Calculated properties

Crystal, Symmetry, Method, Enthalpy of formation [eV per atom]
cadmium zinc iodide CdZn2I5, C2/m, r2SCAN+rVV10, -0.6
Sb2SiO5, Cmc2_1, r2SCAN meta-GGA, -2.0